{"compound": "oxygen interstitial (O_i) in a-In-Ga-Zn-O with In:Ga:Zn = 1:3:2", "system": "mean over sites, Fermi level at the conduction band minimum, against ½O2", "method": "HISS", "remark": "a learned potential made the glass; not checked against measurements, and a related check on crystals missed", "charged-state formation energy (q = 0) [eV]": 0.95, "charged-state formation energy (q = -2) [eV]": -2.42}